1. β-Ga2O3 (C2/m), Ti on Ga's site next to Zn on Ga's site, charge +1, spin 1/2, on the Ga site with 4 O at a mean 1.84 Å and the Ga site with 6 O at a mean 2.00 Å, about C1 symmetry, nucleus: Ga with 4 O at 1.82 to 1.87 Å, 3.24 Å from the atom with the most spin: r2SCAN on HSE06 geometries (remark: the isotropic part lacks core polarization; in a test radical the isotropic part was over 25% off the all-electron value) isotropic hyperfine parameter a(⁶⁹Ga) -31.3 MHz, ⁶⁹Ga anisotropic hyperfine parameter b (A∥ = a + 2b) 0.73 MHz
2. hexagonal BN, O–O complex (O_N–O_N), at the measured lattice, charge -1, spin 1/2, about C1 symmetry, nucleus: N with 3 B at 1.40 to 1.45 Å, 2.39 Å from the atom with the most spin: r2SCAN on HSE06 geometries (remark: the sign means little, as η is near 1) ¹⁴N NQCC -0.60 MHz
3. IrO2 (P42/mnm), Ti interstitial defect: r²SCAN QTAIM atomic charge q(Ti) 1.95 e, local magnetic moment on Ti 0 μ_B, relaxation volume 12.2 Å3, shortest Ti-O interatomic distance 1.94 Å, shortest Ti-Ir interatomic distance 2.45 Å
4. amorphous phase of SnO2, reaction Sn-O + H2O → Sn-OH + H-O of one molecule with one Sn-O bond, in the product state for one representative 2.05 Å Sn–O bond, attacked Sn initially coordinated by 6 O, leaving O by 3 Sn at 102° and 130° to that bond: r2SCAN+rVV10 (remark: a learned potential made the glass; other bonds change too; the attacked bond doesn't fully break) Sn···O separation of the attacked centre and the leaving atom 2.28 Å, Sn–O distance (attacked atom to the molecule's O) 2.27 Å, distance between the O of the molecule and the transferred H 2.18 Å, d(O_leaving–H_transferred) 1.00 Å
5. Cu(CH3N(CH3)CH2C(CH3)O)(dmap) adsorbed on Al/Cu-terminated θ-CuAl2(101), dmap: 1-dimethylamino-2-propoxide: rev-vdW-DF2 (remark: a bond is so stretched that an adsorbate may be little more than its pieces) adsorbate C–O bond length 1.45 Å, adsorbate Cu–N bond length 2.17 Å, longest intra-adsorbate C-N bond length 1.50 Å
6. SiH2Cl2* → SiH2Cl* + Cl* elementary reaction on Si-terminated NiSi2 ((111) facet) with an Cl precoverage of 8.7 per nm², 1.15 nm² of surface per periodic cell: r2SCAN+rVV10//rev-vdW-DF2 (remark: the same calculation in rev-vdW-DF2 missed its lab check on clean surfaces' barriers; the surface itself rearranges; the layer rearranges into a higher form than its reference, and a lower one may exist; the barrier may be too high, as the path starts above the reactants' lowest state) reverse barrier referenced to the products adsorbed separately 1.53 eV
7. TMS-silylated amorphous SiO2 with 2.1 O-SiMe3 and 2.1 OH per nm², F atom (in C2HF3O2; bonded to C; one of 3 alike) of reacted CF3COOH (turned into C3H4F3O2 (with CH3 from the slab, on Si)), surface coverage 0.69 nm⁻²: r2SCAN ΔSCF on r2SCAN+rVV10 geometries (remark: its lab check passed, but had no case like this; one small patch, and a learned potential made the glass; the surface is metastable, as it has a lower form; other products may be lower) F 1s BE (vs. E_vac of the adsorbate-free surface, one-point calibration to experiment) 692.96 eV
8. amorphous SiO_x (x = 1.75) in a supercell of composition Si40O70, one N2 molecule: r2SCAN+rVV10 (remark: not checked against measurements; the glass is a bond-switching model) median over 5 cells of the minimum solution energy (relative to the free gas, negative if bound) -0.31 eV, E_sol + ΔZPE (lowest-energy site, free-gas reference, negative if bound, median of 5 cells) -0.29 eV
9. sphalerite-structure AlN:(Sr,Sn) with 8.33 at.% Sr and 8.33 at.% Sn relative to all cations, zero stress, one Al40Sr4Sn4N48 special quasirandom structure (SQS): GGA-PBEsol (remark: not checked against measurements) a-axis length 4.510 Å
10. orthorhombic Sb2Se3 (Pnma), interstitial Ar: DD-RSH-CAM (remark: this charge state isn't settled) nearest-neighbour Ar–Se distance, charge state 0 3.04 Å, nearest-neighbour Ar–Se distance, charge state -2 3.07 Å
11. amorphous hydrogenated silicon carbide (a-SiC:H) containing 42 at.% hydrogen (Si40C44H60 model), reaction Si-H + HBr → Si-Br + H2 of one molecule with one Si-H bond, at one 1.49 Å bond picked as typical, with the attacked Si bonded to 2 H and 2 C, and the leaving H to 1 Si, in the product: r2SCAN+rVV10 (remark: the glass is a bond-switching model) Si–Br distance (attacked atom to the molecule's Br) 2.24 Å
12. Si–N bond cleavage by OH⁻ at SiF2-NH in the SiF2NH(SiH2NH) ring (silicon nitride cluster model) in aqueous solution, explicit solvation by 3 further H2O, 1 mol dm⁻³ etchant, associative mechanism as an alternative to the lowest route found: DLPNO-CCSD(T)/CBS//B3LYP-D4 plus ωB97M-V/SMD solvation (remark: this method missed its lab check; ωB97M-V's Si-N barriers are far below those from measured etch rates) Gibbs free energy of activation ΔG‡ at 25 °C for the greatest climb from the reactants or any previously reached minimum 42.8 kJ mol⁻¹
13. lone Zn ad-atom on Cu(111), non-reacted adsorption configuration: GGA-PBEsol (remark: the same calculation in r2SCAN+rVV10 missed its lab check) adatom binding energy Eb, free-atom reference (positive = bound) 1.41 eV
14. monoclinic ZrO2, substitutional Au on the Zr site, charge -2, spin 1/2, about C1 symmetry, nucleus: O with 2 Zr at 2.00 to 2.09 Å and 1 Au at 2.08 Å, 2.08 Å from the atom with the most spin: HSE ¹⁷O principal hyperfine coupling constant (smallest in magnitude) -54.4 MHz, principal component of A(¹⁷O) with the second-largest magnitude -55.1 MHz, oxygen-17 hyperfine interaction tensor eigenvalue farthest from zero -108 MHz, A_iso^core(¹⁷O) 14.3 MHz
15. aqueous cleavage of the Si-O bond of Si-OH at a corner of the cube Si8O12, whose other corners bear H (a cluster model of SiO2) by water (helped by H3PO4), 3 added explicit waters, c(etchant) = 1 mol/L, along the associative path: ωB97M-V/SMD//B3LYP-D4 (remark: this method missed its lab check) ΔE_elec of the reactant complex vs. separated reactants -51.2 kJ mol⁻¹, electronic energy of the first transition structure (Si–O formation accompanied by 2 H transfers) measured from the reactants at infinite separation 20.4 kJ mol⁻¹, ΔE_elec of the Si–O bond-breaking transition state TS2 vs. separated reactants 0.1 kJ mol⁻¹, ΔE_elec of the product complex vs. separated reactants -42.2 kJ mol⁻¹
16. O/Ir(111) with 3.9 O atoms nm⁻² adsorbed on the originally clean surface, reaction H2O(g) → O(surface) + H2(g), simulation cell with a 0.76 nm² cross-section parallel to the surface: rev-vdW-DF2//r2SCAN+rVV10 (remark: r2SCAN+rVV10 missed its lab check) mean differential reaction energy over the range from zero to this coverage 0.56 eV
17. Hf0.5Zr0.5O2 in the antipolar Pbca phase with Si substituting on 3.12% of cation sites and uncompensated V_O on 3.12% of O sites, zero stress, one Zr16Hf15SiO62 special quasirandom structure (SQS): HSE06 on r2SCAN+rVV10 geometries (remark: not checked against measurements; an electronic state is unsure) highest occupied level relative to that of the polar Pca2_1 phase, aligned at the anions 0.35 eV, anion-aligned conduction band edge, with the polar Pca21 phase's conduction band edge as zero -0.38 eV
18. the reaction CoCl2* → CoCl* + Cl* on Si-terminated CoSi2(111) precovered with 16.1 Si per nm², 1.12 nm² cell: r2SCAN+rVV10//rev-vdW-DF2 (remark: the same calculation in rev-vdW-DF2 missed its lab check on clean surfaces' barriers) reverse barrier referenced to the products adsorbed separately 1.11 eV, ETS − E(gas-phase reactant) -1.93 eV, change in transition-state energy from the clean surface, with both energies relative to the gas 0.75 eV
19. two H at a single O vacancy site in amorphous In Ga Zn oxide with In, Ga and Zn in the atomic ratio 1:1:4: HSE06 (relaxed in HSE06) (remark: a learned potential made the glass; not checked against measurements) std. dev. over sites of the min. single-hop barrier height, 2 H on metals → H on metal + OH, q = 0 0.25 eV
20. reaction ZrF4* + Si* → ZrF3* + SiF* on Si-terminated ZrSi2(021) (axes c < a < b): optB88-vdW//rev-vdW-DF2 (remark: this method puts whole depositions too far uphill) reaction energy for separately adsorbed reactants and products -0.09 eV
21. an O vacancy in amorphous In2O3 (in cells of 150 atoms): DD-PBE0 (remark: a learned potential made the glass; not checked against measurements; only 11 of 24 sites gave a value; leaves out sites that trap nothing; some of its traps are shallow in r2SCAN, and may ionise in a larger cell) σ of ε(+2/0) over sites, both charges on the same site 0.31 eV
22. chlorine-passivated Ge(100)-2×1 surface with one chlorine atom on each dimer atom, etch step (*Ge)2GeCl2 + H2O(g) → (*Ge)GeCl2(OH) + *GeH (H2O breaking the Ge-Ge back bond; once the site has reacted with 1 Cl2), computational cell spanning 1.28 nm² in the surface plane: rev-vdW-DF2//r2SCAN+rVV10 (remark: r2SCAN+rVV10 missed its lab check on barriers; a higher saddle may lie on the way; includes the strain of a crowded layer; the saddle covers only a later part of the step) E(TS) − E(adsorbed reactants) 0.70 eV, ΔETS vs. isolated reactants 0.28 eV, effective barrier (largest energy rise from an earlier to a later state along the pathway) 0.70 eV
23. LiF(100), reaction Li* + F* + 2 PEt3(g) → Li vacancy + LiF(PEt3)2(g) at a top Li atom (originally bonded to 5 F), simulation cell with a 1.18 nm² cross-section parallel to the surface: r2SCAN+rVV10 (remark: not checked against measurements) net reaction energy per atom removed 2.69 eV
24. SiH2Cl2 on clean anatase TiO2(001), molecular adsorbate, areal density 0.78 nm⁻²: ωB97M-V//r2SCAN+rVV10 (remark: not checked against measurements; partly dissociated, with a bond stretched by over 18%; the real surface's reconstruction is left out; the surface is metastable, as it has a lower form; at best metastable, as a reacted form is lower in r2SCAN+rVV10) E_slab+ads − E_slab − E_ads,free -1.90 eV